First-principles data

Task: estimate the DFT-PBE result for TiNi5BSi2 (Amm2).
Answer: density of states within about 0.4 eV of the Fermi level 0.603 states/eV per atom